{"formula": "ordered Sb0.5As1.5In", "sg": "P-6m2", "case": "neutral In-on-Sb antisite, 24 atoms per supercell, pure elements as reference", "xc": "LDA", "energy of formation [eV]": -0.32}
{"formula": "ScCu2InO4", "sg": "P-3m1", "case": "neutral In-on-Sc antisite, 32 atoms per supercell, pure elements as reference", "xc": "PBE", "remark": "doubtful: it includes the strain energy of another functional's geometry", "energy of formation [eV]": 5.41}
{"formula": "ordered MgSe0.5Te0.5", "sg": "Pmn21", "case": "neutral Se-on-Te antisite, 32 atoms per supercell, pure elements as reference", "xc": "revTPSS", "remark": "doubtful: it includes the strain energy of another functional's geometry", "energy of formation [eV]": -0.87}
{"formula": "In3GaTeSe3", "sg": "P3m1", "case": "neutral In-on-Ga antisite, 32-atom cell, from the pure elements", "xc": "PBE+D3(BJ)", "energy of formation [eV]": 0.19}
{"formula": "SnGe2SeTe2", "sg": "P3m1", "case": "neutral Ge-on-Se antisite, 24 atoms per supercell, pure elements as reference", "xc": "PBEsol", "remark": "doubtful: it includes the strain energy of another functional's geometry", "energy of formation [eV]": 1.76}
{"formula": "Ga3Li", "sg": "R-3m", "case": "neutral H interstitial, under -1.6% of biaxial strain in the (111) plane, 36-atom cell, Ga-rich", "xc": "PET-OMat-S (machine-learned potential)", "energy of formation [eV]": 0.71}
{"formula": "Li2Si", "sg": "R-3m", "case": "neutral Li self-interstitial, 24-atom simulation cell, Si-rich chemical potentials", "xc": "RPBE", "energy of formation [eV]": -0.26}
{"formula": "ZrSi2N4", "sg": "Pm", "case": "neutral Si self-interstitial, 28 atoms per supercell, pure elements as reference", "xc": "PBE", "remark": "doubtful", "energy of formation [eV]": 0.27}
{"formula": "ordered Ge0.625Si0.375", "sg": "P3m1", "case": "neutral vacant Si site (site 3 of 3), 32-atom simulation cell, Ge-rich chemical potentials", "xc": "RPBE", "remark": "doubtful: it includes the strain energy of another functional's geometry", "energy of formation [eV]": 1.92}
{"formula": "Th2SiGe", "sg": "Pmc21", "case": "neutral Ge interstitial, 32-atom cell, from the pure elements", "xc": "r2SCAN", "energy of formation [eV]": 1.97}
{"formula": "scheelite-type ZrSiO4", "case": "neutral Zr-on-Si antisite, 24 atoms per supercell, pure elements as reference", "xc": "PET-OMat-S (machine-learned potential)", "energy of formation [eV]": -0.90}
{"formula": "alpha-Si3N4", "sg": "P31c", "case": "neutral vacant N site (site 4 of 4), 28-atom simulation cell, Si-rich chemical potentials", "xc": "MACE-MPA-0 (machine-learned potential)", "energy of formation [eV]": 2.62}
{"formula": "orthorhombic BaTiO3", "case": "neutral vacant Ba site, biaxially strained by +2.4% in the (001) plane, supercell of 30 atoms, pure-element chemical potentials", "xc": "LDA", "remark": "doubtful", "energy of formation [eV]": 9.86}
{"formula": "CsKH2F4", "sg": "I422", "case": "neutral K-on-Cs antisite, under -1.5% of biaxial strain in the (001) plane, 32-atom cell, from the pure elements", "xc": "r2SCAN", "remark": "doubtful: it includes the strain energy of another functional's geometry", "energy of formation [eV]": -0.35}
{"formula": "YSc2N3", "sg": "P-3m1", "case": "neutral H interstitial, 36-atom cell, from the pure elements", "xc": "PBEsol", "energy of formation [eV]": 0.42}
{"formula": "La2LuYO6", "sg": "Pm", "case": "neutral La self-interstitial, 30 atoms per supercell, pure elements as reference", "xc": "SevenNet-l3i5 (machine-learned potential)", "energy of formation [eV]": 4.74}
{"formula": "Fe4CoPdNi2", "sg": "Amm2", "case": "neutral vacant Pd site, 32 atoms per supercell, pure elements as reference", "xc": "PBEsol", "energy of formation [eV]": 1.79}
{"formula": "ordered Hf0.125Ti0.875Si", "sg": "Pm", "case": "neutral vacant Si site (site 8 of 8), 32 atoms per supercell, pure elements as reference", "xc": "MACE-MPA-0 (machine-learned potential)", "energy of formation [eV]": 2.17}
{"formula": "CdZnGa4O8", "sg": "F-43m", "case": "neutral Cd-on-Ga antisite, 28 atoms per supercell, pure elements as reference", "xc": "MACE-MPA-0 (machine-learned potential)", "energy of formation [eV]": 3.55}
{"formula": "ScGa2AlO6", "sg": "R3", "case": "neutral vacant Al site, 40 atoms per supercell, pure elements as reference", "xc": "MACE-MPA-0 (machine-learned potential)", "energy of formation [eV]": 11.04}
{"formula": "ordered ZrS0.5Se1.5", "sg": "Cm", "case": "neutral Se-on-S antisite, 36 atoms per supercell, pure elements as reference", "xc": "r2SCAN+rVV10", "remark": "doubtful: it includes the strain energy of another functional's geometry", "energy of formation [eV]": 0.44}
{"formula": "LaRhGe3", "sg": "Fmm2", "case": "neutral vacant Ge site (5-fold site), biaxially strained by +1.2% in the (110) plane (ordered-cell indices), supercell of 25 atoms, chemical potentials of the pure elements", "xc": "PBEsol", "energy of formation [eV]": 1.98}
{"formula": "Al3PAs2", "sg": "Imm2", "case": "neutral vacant P site, 30 atoms per supercell, pure elements as reference", "xc": "PBE", "energy of formation [eV]": 4.27}
{"formula": "ordered Hf0.75Zr0.25O2", "sg": "I-42m", "case": "neutral vacant O site (4-fold site), 24 atoms per supercell, pure elements as reference", "xc": "PBE", "remark": "doubtful: it includes the strain energy of another functional's geometry", "energy of formation [eV]": 5.91}
{"formula": "Ge3Si5", "sg": "R3m", "case": "neutral Ge vacancy (site 3 of 3), 32-atom cell, Ge-rich", "xc": "SevenNet-l3i5 (machine-learned potential)", "energy of formation [eV]": 2.71}
{"formula": "HfZr2TiO8", "sg": "Pm", "case": "neutral vacant O site (site 4 of 8), 24 atoms per supercell, pure elements as reference", "xc": "MACE-MPA-0+D3(BJ) (machine-learned potential)", "energy of formation [eV]": 5.45}
{"formula": "pyrochlore Y2Mn2O7", "case": "neutral vacant Mn site, 44 atoms per supercell, pure elements as reference", "xc": "PBEsol", "energy of formation [eV]": 9.81}
{"formula": "TiMoSe4", "sg": "P-6m2", "case": "neutral Se vacancy (next to 3 Ti), 24-atom cell, from the pure elements", "xc": "LDA", "energy of formation [eV]": 1.57}
{"formula": "GeSe2", "sg": "P-3m1", "case": "neutral interstitial O atom, 27-atom simulation cell, Se-rich chemical potentials", "xc": "PBE", "remark": "doubtful: it includes the strain energy of another functional's geometry", "energy of formation [eV]": -0.38}
{"formula": "MgGeCS", "sg": "Pmm2", "case": "neutral S-on-Ge antisite, 32 atoms per supercell, pure elements as reference", "xc": "PBE+D3(BJ)", "remark": "doubtful: it includes the strain energy of another functional's geometry", "energy of formation [eV]": 1.57}
{"formula": "Na2ZnS2", "sg": "Ibam", "case": "neutral vacant S site, 30 atoms per supercell, pure elements as reference", "xc": "PBEsol", "remark": "doubtful: it includes the strain energy of another functional's geometry", "energy of formation [eV]": 3.42}
{"formula": "Si4CGe3", "sg": "Amm2", "case": "neutral vacant Si site (next to 1 C), 32 atoms per supercell, pure elements as reference", "xc": "PET-MAD-S 1.6 (machine-learned potential)", "energy of formation [eV]": 1.62}